{"formula": "cubic Zr6Cu7Zn16", "sg": "Fm-3m", "case": "(210) surface plane", "xc": "r²SCAN", "surface energy σ [J m⁻²]": 1.8}
{"formula": "triclinic TaNbTe4", "sg": "P1", "case": "(010) surface plane", "xc": "r2SCAN+rVV10", "surface energy σ [J m⁻²]": 0.2}
{"formula": "tetragonal V2SiO5", "sg": "I41/amd", "case": "(102) surface plane", "xc": "r²SCAN", "remark": "may be polar", "surface energy σ [J m⁻²]": 1.7}
{"formula": "antiperovskite Na3OBr", "case": "(310) surface plane", "xc": "r²SCAN", "surface energy σ [J m⁻²]": 0.5}
{"formula": "orthorhombic HfCuSi", "sg": "Pnma", "case": "(101) surface plane", "xc": "r²SCAN", "surface energy σ [J m⁻²]": 2.1}
{"formula": "tetragonal Zr2Si", "sg": "I4/mcm", "case": "(111) surface plane", "xc": "r²SCAN", "surface energy σ [J m⁻²]": 2.2}
{"formula": "Ta3AlC", "sg": "Pm-3m", "case": "(310) surface", "xc": "r²SCAN", "remark": "perhaps lowered by a distortion", "surface energy σ [J m⁻²]": 1.9}
{"formula": "tetragonal AgGa5S8", "sg": "P-42m", "case": "(001) surface plane", "xc": "r²SCAN", "surface energy σ [J m⁻²]": 0.3}
{"formula": "orthorhombic Mn5Ir", "sg": "Cmmm", "case": "(110) surface plane", "xc": "r²SCAN", "surface energy σ [J m⁻²]": 2.0}
{"formula": "hexagonal TiVGeC", "sg": "P63mc", "case": "(10-10) surface plane", "xc": "r²SCAN", "surface energy σ [J m⁻²]": 1.8}
{"formula": "sulvanite Cu3VS4", "case": "(311) surface plane", "xc": "r2SCAN+rVV10", "remark": "may be polar", "surface energy σ [J m⁻²]": 0.8}
{"formula": "orthorhombic NaCuS2", "sg": "Pnnm", "case": "(031) surface plane", "xc": "r2SCAN+rVV10", "surface energy σ [J m⁻²]": 0.4}
{"formula": "cubic Co21Sn2B6", "sg": "Fm-3m", "case": "(111) surface plane", "xc": "r²SCAN", "surface energy σ [J m⁻²]": 2.1}
{"formula": "perovskite GdTiO3", "case": "(100) surface plane", "xc": "r²SCAN", "surface energy σ [J m⁻²]": 1.3}
{"formula": "Cu2CdSiTeS3", "sg": "Pmn21", "case": "(230) surface", "xc": "r²SCAN", "surface energy σ [J m⁻²]": 0.3}
{"formula": "β-CdP2", "sg": "P43212", "case": "(001) surface plane", "xc": "r²SCAN", "surface energy σ [J m⁻²]": 0.5}